DFT-r2SCAN run on Ba3CaLa2Nb2O12 (space group Pm) (remark: doubtful: the cell and its end members may not have kept one structure) finished: enthalpy of mixing ΔH_mix from the C2/m end members Ba2LaNbO6 and Ca2LaNbO6 = 20.04 meV/atom
DFT-HSE06 run on BaCa3La2Nb2O12 (space group Pm) (remark: doubtful: the cell and its end members may not have kept one structure) finished: enthalpy of mixing ΔH_mix from the C2/m end members Ba2LaNbO6 and Ca2LaNbO6 = 18.30 meV/atom
SCAN+rVV10 run on BaCaLaNbO6 (space group Cm) (remark: doubtful: it includes the strain energy of another functional's geometry) finished: enthalpy of mixing ΔH_mix from the C2/m end members Ba2LaNbO6 and Ca2LaNbO6 = 14.76 meV/atom